formula & case & method & remark & core-level Zn 2p3/2 binding-energy shift (relative to the substrate's own line) [eV] \\
\hline
ZnO(0001) (wurtzite, hydroxylated, 5.6 bridging OH/nm²) & surface Zn atom (bonded to 4 O, and to Cl of the adsorbate; 1.2 Å below the adsorbate-free surface's top heavy atom; one of 2 alike) beside reacted Cl2 (split into Cl (on Zn) and Cl (on O and Zn)), θ = 0.92 nm⁻² & PBEsol ΔSCF on r2SCAN+rVV10 geometries & its lab check passed, but had no case like this; the slab has an unscreened polarization field; the slab's own field lowers the top's lines by roughly 0.2 eV against the substrate's; other products may be lower & 0.15 \\